[HSE12] A7 Sb, +1% biaxial strain in the (11-20) plane, other dimensions held: minimum optical phonon frequency ω_min at the Γ point (imaginary modes negative) = 135.8 cm⁻¹
[mBJ] ScAgS₂ in C2: mh* (harmonic average over directions) = 0.722 m0
[optB88-vdW] Nb₈Ni₃Ru in C2/m, -2% biaxial strain in the (001) plane: theoretical band gap = 0.00 eV
[PBEsol] Sc₇Ti in P6̄m2: bulk modulus B0 = 62 GPa
[PBEsol] Cd₂CuInS₄ in I4̄2m: isotropic shear modulus μ (Hill approximation) = 21.64 GPa, Hill Young's modulus EH = 58.71 GPa, C11 = 83.12 GPa, C12 = 59.28 GPa, C13 = 60.16 GPa
[LDA] ScIn2AlN4 in Cmmm: mean atomic volume = 11.0 Å3/atom
[TM] TiRh2Ge2 in I4/mmm (remark: doubtful: it includes the strain energy of another functional's geometry): E_form = -0.50 eV atom⁻¹
[PBEsol] ordered Sn₀.₆Si₀.₃Ge₀.₁ in R3m: minimum optical phonon frequency ω_min at the Γ point (imaginary modes negative) = 29.31 cm⁻¹
[PET-OMat-S (machine-learned potential)] ordered Mg₀.₄Zn₀.₆S₀.₂Se₀.₈ in R3m: isotropic shear modulus μ (Hill approximation) = 22.05 GPa, Hill Young's modulus EH = 58.07 GPa, C11 = 88.97 GPa, C12 = 38.09 GPa, C13 = 31.54 GPa, C33 = 94.74 GPa
[MGGAC] ordered Cs₀.₅K₀.₅NaSe in P4mm, on the lattice of CsKNa2S2: theoretical band gap = 3.62 eV
[r2SCAN] Y₃Sc₂InN₆ in C2/m: theoretical minimum direct band gap = 1.097 eV
[MS0] Pt₃Rh in Pm3̄m: density of states N(E) averaged over approximately EF ± 0.2 eV = 1.637 states/eV per atom, average Fermi velocity = 3.385 10⁵ m/s
[PET-OMat-S (machine-learned potential)] NiAuCu₂ in R3m: C44 = 43.77 GPa, Poisson's ratio (Voigt–Reuss–Hill average) = 0.363, longitudinal sound velocity vl (polycrystalline) = 4.231 km s⁻¹, isotropic aggregate VS = 1.960 km s⁻¹, Debye temperature ΘD from the average sound velocity = 277.1 K
[r2SCAN] Cs2SnS2O8 in R-3m: theoretical band gap = 4.29 eV
[HISS] Hf₂PdSb₃ in P4̄m2 (remark: without LO-TO splitting): maximum zone-center phonon frequency (no LO-TO splitting) = 176 cm⁻¹
[HSE06] Ru2N in P63/mmc: E_form = 0.48 eV atom⁻¹
[MS2] Ru₂Ni in P3̄m1, +2.4% biaxial strain in the (0001) plane, other dimensions held: theoretical band gap = 0.00 eV
[HSE06] Nb₂Pd in Fmmm, +1% biaxial strain in the (100) plane: theoretical band gap = 0.00 eV
[LDA] LiMgN₃O₆ in R3m: mean atomic volume = 10.5 Å3/atom
[PBEsol] AuGa in P2₁/m, on the lattice of AuSn: Ga-site bond length averaged over the 6 nearest neighbours = 2.888 Å
[HSE06] K₂CaH₃F in Immm, +1% biaxial strain in the (001) plane, other dimensions held: minimum optical phonon frequency ω_min at the Γ point (imaginary modes negative) = 56.47 cm⁻¹
[HSE06] HgTe in P4₂/mnm, +0.5% biaxial strain in the (001) plane: theoretical band gap = 0.00 eV [experiment: unstrained HgTe (phase not stated): band gap = 0.0 eV (zero-gap material)]
[r2SCAN+D3(BJ)-ATM] Fe2P-type BaCl₂: E_form = -3.02 eV atom⁻¹ [experiment: BaCl2 (Pnma): formation enthalpy = -855 kJ/mol (298 K)]
[PBEsol] ordered Cd₀.₅Zn₀.₅Se in Pmc2₁: E_form = -0.61 eV atom⁻¹